DFT results

ordered In0.6Ga0.4P0.8As0.2 (#119) by HSE06 → calculated smallest direct gap 1.435 eV